DFT results

- interfacial Be occupying the Ga site at the Pd(001)/GaN(0001) contact, 1.42·10¹⁴ at./cm²: HSE06 (remark: a coarse k-mesh; a lone dopant may differ; an idealized interface; the same calculation in r2SCAN failed its lab check on Si and Ge) shift of the electron barrier (doped less clean) -0.04 eV
- Ge substituting for Si at the WSi2(110)/Si(111) interface, 0.49·10¹⁴ at./cm²: r²SCAN (remark: an idealized interface; this method failed its lab check) shift of the electron barrier (doped less clean) 0.00 eV
- W substituting for Ti at the C49-TiSi2(010)/Si(001) interface, 1.69·10¹⁴ at./cm²: r²SCAN (remark: an idealized interface; this method failed its lab check) shift of the electron barrier (doped less clean) -0.01 eV
- P in place of Si at the interface of TiSi(010) on Si(110), 1.59×10¹⁴ per cm²: r²SCAN (remark: an idealized interface; this method failed its lab check) shift of the electron barrier (doped less clean) -0.02 eV